According to PBEsol, the band of the antisymmetric C-H stretch of CH2 bonded to C and S (mixed with the antisymmetric C-H stretch of CH3 bonded to C; one mode per cell) at the reacting site after the step EtSH → SEt* + H* (EtSH dissociates at a bond to H) on clean (0001) surface of cobalt (0.8 nm² cell) (remark: such values missed their lab check in r2SCAN+rVV10; the product may have lower forms) has an ω_harm of 3043 cm^-1. At the HSE06 at r²SCAN's lattice level, Hf on Si's site next to Mg on Si's site in beta-Si3N4 in P63/m (charge -1, C1 but nearly Cs symmetry, local vibrational mode: the 2nd highest of 2, mostly of atoms other than the defect's Mg) shows a harmonic vibrational wavenumber of 1207 cm^-1. According to rev-vdW-DF2, the band of the bend of AsH bonded to As and two Ga (the higher in wavenumber of 2 such; 4 modes per cell) on GaAs(100)-(2×2), ending in As dimers with one H each (1.3 nm² cell) has a harmonic vibrational frequency (intensity-weighted average) of 592 cm^-1. At the PBEsol level, the band of the symmetric Sn-H stretch of SnH3 bonded to Si (one mode per cell) at the reacting site after the step SnH4(g) → SnH3* + H* (at an adatom and the nearest rest atom (bare Si and bare Si)) on clean Si(111)-2×2 with adatoms (1.5 nm² cell) (remark: the product may have lower forms) shows an ω_harm of 1848 cm^-1.